- HfZrCN (space group P3m1, trigonal), N-site S (S_N) (site 1 of 3), 1 in every 9 substituted: MACE-MPA-0 (machine-learned potential) substitutional energy 1.71 eV